Simulation summary

rev-vdW-DF2 gives rhombohedral CdCl₂ (space group R3̄m) a mean electron mass of 0.35 electron masses. vdW-DF2 predicts that the (10-10) surface of ScZr2Zn6 (space group P6/mmm) (6.4 Å film) has a density of states within about 0.2 eV of the Fermi level of 0.977 states/eV per atom. GGA-PBEsol predicts that rhombohedral KRhSe₂ (space group R3̄m) has an elastic constant C13 of 36.04 GPa, an elastic constant C33 of 67.13 GPa, an elastic constant C44 of 29.18 GPa and a Poisson's ratio (Hill average) of 0.275. HSE06 hybrid DFT predicts that the Sb_{Si} defect (site 2 of 3) in cubic Fe₁₁Si₅ (space group Pm3̄m) (20% Sb doping) has a density of states within about 0.4 eV of the Fermi level of 0.401 states/eV per atom, a spin polarisation near the Fermi level of -46.52 %, a net spin moment of the cell of 28.2 μB and a largest spin moment on one atom of 3.101 μB. evGW0@r2SCAN predicts that rhombohedral LiSbF₆ (space group R3̄) has a computed widest gap near the Fermi level of 10.80 eV and a computed gap between filled and empty levels of 10.80 eV. r2SCAN meta-GGA predicts that cubic ordered Si₀.₅Ge₀.₅C₂N₄ (space group P4̄3m) (remark: doubtful) has a mean electron mass of 1.13 electron masses. DFT-LDA predicts that Ni substituting for Pt in TaPtCuZn (space group F-43m) (1 in 8) (remark: doubtful: it includes the strain energy of another functional's geometry) has a substitution energy of 0.8 eV. HSE06 hybrid DFT gives the neutral V_{Ti} defect (next to 8 Ni and 6 Ti) in tetragonal Ti₃MoNi₂ (space group P4/mmm) (24-atom supercell, referenced to the pure elements) (remark: doubtful: it includes the strain energy of another functional's geometry) a defect formation energy of 2.2 eV. GGA-PBEsol predicts that Pb substituting for W in W (space group Im-3m) (1 in 54) (remark: doubtful) has a substitution energy of 2.9 eV. r2SCAN meta-GGA predicts that rhombohedral Pt₃Ni₅(112̄0) surface (space group R3m) (6.6 Å thick film) has a net moment of 0.7 μB per atom. WC predicts that the Sb_{Te} defect (next to 2 Nb and 1 V) in a sheet of Nb₃VTe₈ (12.5% Sb doping) (remark: not the ground state) has a density of states within about 0.4 eV of the Fermi level of 0.652 states/eV per atom, a spin polarisation near the Fermi level of 7.75 %, a net spin moment of the cell of 2.139 μB and a largest spin moment on one atom of 1.427 μB. PBEsol+DMFT predicts that a (100) surface slab of CuFeSb (thickness ~8 Å, Au replacing the outermost Cu atoms) has a largest lasting moment of a d shell in the paramagnet of 2.180 μB and a largest instantaneous moment of a d shell of 2.492 μB. r2SCAN meta-GGA gives tetragonal BaAuAl₆ (space group P4/mmm) a density of states within about 0.4 eV of the Fermi level of 0.243 states/eV per atom. PET-OMat-S (machine-learned potential) gives orthorhombic Mg₂Y₃Au₃In(010) surface (space group Amm2) (19.5 Å thick film) a surface energy of 1.1 J/m². GGA-PBEsol gives tetragonal DyRh₂Si₂(100) surface (space group I4/mmm) (4.0 Å thick film) a computed band gap of 0.0 eV. PET-OMat-S (machine-learned potential) gives cubic Mn₂FeAs(110) surface (space group F4̄3m) (8.0 Å thick film) a surface energy of 1.4 J/m².